DFT results

Task: estimate the r²SCAN+rVV10 result for Cu2InAlTe4 (I-42m) (at 300 K).
Answer: frequency at which the normalised accumulated lattice thermal conductivity for 100 nm crystallites reaches 50% 43 1/cm and frequency at which the normalised accumulated lattice thermal conductivity for 100 nm crystallites reaches 90% 94 1/cm

Task: estimate the r²SCAN+U result for FeSnP<sub>2</sub>O<sub>8</sub> (P2<sub>1</sub>/m) (T = 600 K).
Answer: frequency at which the normalised accumulated lattice thermal conductivity for 100 nm crystallites reaches 50% 63 1/cm and frequency at which the normalised accumulated lattice thermal conductivity for 100 nm crystallites reaches 90% 183 1/cm

Q: What does r²SCAN+U give for double perovskite MoMnSr<sub>2</sub>O<sub>6</sub> (P2<sub>1</sub>/c) (T = 300 K)?
A: The frequency at which the normalised accumulated lattice thermal conductivity for 100 nm crystallites reaches 50% is 66 1/cm and the frequency at which the normalised accumulated lattice thermal conductivity for 100 nm crystallites reaches 90% is 252 1/cm.

Task: estimate the r²SCAN+rVV10 result for BiSbTe (Pnma) (at 300 K).
Answer: frequency at which the normalised accumulated lattice thermal conductivity for 100 nm crystallites reaches 50% 41 1/cm and frequency at which the normalised accumulated lattice thermal conductivity for 100 nm crystallites reaches 90% 116 1/cm

Q: What does r2SCAN give for wurtzite zinc sulfide (P6<sub>3</sub>mc) (T = 600 K)?
A: The frequency at which the normalised accumulated lattice thermal conductivity for 100 nm crystallites reaches 50% is 71 1/cm and the frequency at which the normalised accumulated lattice thermal conductivity for 100 nm crystallites reaches 90% is 138 1/cm.

Q: What does r2SCAN give for CaP2N4 (Cc) (at 600 K)?
A: The frequency at which the normalised accumulated lattice thermal conductivity for 100 nm crystallites reaches 50% is 137 1/cm and the frequency at which the normalised accumulated lattice thermal conductivity for 100 nm crystallites reaches 90% is 695 1/cm.

Task: estimate the r²SCAN+U result for CoCaGe<sub>2</sub>O<sub>6</sub> (C2/c) (T = 600 K).
Answer: frequency at which the normalised accumulated lattice thermal conductivity for 100 nm crystallites reaches 50% 81 1/cm and frequency at which the normalised accumulated lattice thermal conductivity for 100 nm crystallites reaches 90% 242 1/cm

Q: What does r²SCAN+U give for CrInO<sub>3</sub> (R-3) (T = 300 K)?
A: The frequency at which the normalised accumulated lattice thermal conductivity for 100 nm crystallites reaches 50% is 95 1/cm and the frequency at which the normalised accumulated lattice thermal conductivity for 100 nm crystallites reaches 90% is 249 1/cm.